Calculated properties

crystal; system; theory; remark; upper bound of the ALD temperature window, 50–400 °C scan [°C]
three-pulse ALD cycle of Ni(CH2CHCH2)Cp then O₃ then H₂ depositing Ni thermally on Ni(111); doses: 10 Pa for 2 s then 100 Pa for 10 s then 100 Pa for 10 s, with 5 s purges; a mean-field microkinetic model on rev-vdW-DF2 (worse than guessing on published processes); "this model missed its lab check; may miss an oxide, with no Hubbard U; the model has no sink for the precursor's carbon, so any that stays limits growth; no sign that the precursor is stable; the precursor may go on decomposing, so the real window may end far lower; the film may be impure; the window has gaps"; 400
thermal ALD of iridium from (ethylcyclopentadienyl)(1,3-cyclohexadiene)iridium(I) and O₂ on Ir(211); doses: 10 Pa for 2 s then 100 Pa for 10 s, with 5 s purges, chd: 1,3-cyclohexadiene; a mean-field microkinetic model on RPBE//rev-vdW-DF2 (worse than guessing on published processes); "this model missed its lab check; every site acts as a step edge in the model; the precursor already loosens a ligand as it lands; the model has no sink for the precursor's carbon, so any that stays limits growth; no sign that the precursor is stable; crowding rests on a rough rule"; 125
HCOOH-based thermal ALD of ruthenium from [Ru(η⁵-2,4-Me2C5H5)2] on Ru(101̄5); doses: 10 Pa for 2 s then 100 Pa for 10 s, with 5 s purges, dmpd: 2,4-dimethylpentadienyl; a mean-field microkinetic model on optB88-vdW//rev-vdW-DF2 (worse than guessing on published processes); "this model missed its lab check; every site acts as a step edge in the model; the precursor already loosens a ligand as it lands; the model has no sink for the precursor's carbon, so any that stays limits growth; no sign that the precursor is stable"; 400